First-principles data

pristine TiN(100), tetrakis(dimethylamido)molybdenum adsorbed on a full inhibitor layer of aniline (bound by aniline → C6H6N* + ½ H2; 4.5 per nm²), 1.78 nm² cell by r2SCAN+rVV10 (remark: its electronic state is in doubt) -> minimum distance between hydrogen atoms of the molecule and hydrogen atoms of the inhibitors 2.08 Å, Δz of the precursor's Mo from the undisturbed layer's top heavy atom, positive above it 3.9 Å, sum of the Bader net atomic charges over the adsorbed molecule 0.30 e
clean tungsten (110) surface, tetrakis(dimethylamido)hafnium adsorbed on a full inhibitor layer of butylamine (bound by BuNH2 → C4H10N* + ½ H2; 6.1 per nm²), less one molecule per cell,, 1.48 nm² cell by r2SCAN+rVV10 -> minimum distance between hydrogen atoms of the molecule and hydrogen atoms of the inhibitors 2.21 Å, Δz of the precursor's Hf from the undisturbed layer's top heavy atom, positive above it 3.1 Å, sum of the Bader net atomic charges over the adsorbed molecule 0.01 e
bare Cu(111), bis(ethylcyclopentadienyl)ruthenium adsorbed on a full inhibitor layer of 1-hexyne (bound by BuCCH → C6H9* + ½ H2; 6.1 per nm²), less one molecule per cell,, 1.48 nm² cell by r2SCAN+rVV10 -> minimum distance between hydrogen atoms of the molecule and hydrogen atoms of the inhibitors 1.93 Å, Δz of the precursor's Ru from the undisturbed layer's top heavy atom, positive above it 1.9 Å, sum of the Bader net atomic charges over the adsorbed molecule 0.01 e
bare Ru(0001), tricarbonyl(2,3-dimethylbutadiene)ruthenium adsorbed on a full inhibitor layer of acetic acid (bound by AcOH → C2H3O2* + ½ H2; 7.6 per nm²), 1.57 nm² cell by r2SCAN+rVV10 -> minimum distance between hydrogen atoms of the molecule and hydrogen atoms of the inhibitors 2.25 Å, Δz of the precursor's Ru from the undisturbed layer's top heavy atom, positive above it 4.2 Å, sum of the Bader net atomic charges over the adsorbed molecule -0.01 e
amorphous SiO2 surface bearing 4.1 OH groups per nm², bis(cyclopentadienyl)dimethylhafnium adsorbed on a full inhibitor layer of (dimethylamino)trimethylsilane (bound by SiMe3(NMe2) + H* → SiC3H9* + C2H7N; 2.8 per nm²), 1.45 nm² cell by r2SCAN+rVV10 (remark: one patch of a glass that a learned potential made; the slab has a lower form) -> minimum distance between hydrogen atoms of the molecule and hydrogen atoms of the inhibitors 2.26 Å, Δz of the precursor's Hf from the undisturbed layer's top heavy atom, positive above it 2.3 Å, sum of the Bader net atomic charges over the adsorbed molecule 0.01 e